Computed values

1. zinc-blende GaAs (space group F-43m), B on Ga's site next to Sn on Ga's site, charge +1, atom: B with 4 As at 2.16 to 2.17 Å, part of the defect: r2SCAN meta-GGA B Bader charge q (ground state) 0.24 e
2. W (space group Pm$\bar{3}$n, No. 223), vacancy-trapped boron, energetically most favorable W site, B adjacent to 8 W: r2SCAN meta-GGA B Bader charge -0.81 e, boron atomic volume V from Bader partitioning 11.1 Å³
3. CoSi (space group P2$_1$3, No. 198), B$_\text{i}$ diffusion, highest-lying saddle configuration for diffusion in 3D, boron neighboured by 3 Co and 1 Si, host silicon dislodged from lattice sites: r2SCAN meta-GGA B Bader charge -0.78 e, boron atomic volume V from Bader partitioning 8.3 Å³
4. Ti$_5$Si$_3$ (space group P6$_3$/mcm, No. 193), V_Si–B complex, B adjacent to 9 Ti: r2SCAN meta-GGA B Bader charge -1.96 e, boron atomic volume V from Bader partitioning 17.1 Å³
5. hydroxylated m-HfO$_2$($\bar{1}$11) with terminal and bridging OH coverages of 2.3 and 2.3 nm⁻², B atom (bonded to 3 C, and to O of the surface) of intact adsorbed BMe3, coverage 0.76 × 10¹⁴ cm⁻²: r2SCAN on r2SCAN+rVV10 geometries ground-state QTAIM charge of B 2.03 e, B Bader charge (core-hole state, incl. hole charge) 0.43 e, increase in the adsorbate's Bader electron population with the core hole (an overestimate of the charge transfer) 0.34
6. additional B atom in a-Ta$_4$N$_5$, in one cell, at the highest saddle of the easiest endless path, with nearby atoms N 1.43, Ta 2.16, Ta 2.28, Ta 2.52, Ta 2.64 Å away: r2SCAN meta-GGA (remark: a learned potential made the glass) net Bader charge of the boron atom 0.60 e, estimated boron partial volume v_B 7.5 Å³, largest displacement of any host atom (here N) 0.52 Å
7. BN (space group F-43m), S on N's site next to Si on B's site, charge 0: r2SCAN meta-GGA QTAIM charge of a single B atom 2.9 Å away from the defect centre 1.05 e, mean Bader charge on 2 B atoms at 3.1 Å from the defect centre 2.19 e, mean Bader charge on 2 N atoms at 3.5 Å from the defect centre -2.23 e, QTAIM charge of a single N atom 4.1 Å away from the defect centre -2.16 e, QTAIM charge of a single B atom 4.9 Å away from the defect centre 2.20 e
8. clean (0001) surface of hexagonal La$_2$O$_3$, B atom (in B2H6; bonded to 4 H, and to La of the surface) of reacted B2H6 (rearranged), coverage 0.83 × 10¹⁴ cm⁻²: r2SCAN on r2SCAN+rVV10 geometries (remark: other products may be lower) ground-state QTAIM charge of B 1.76 e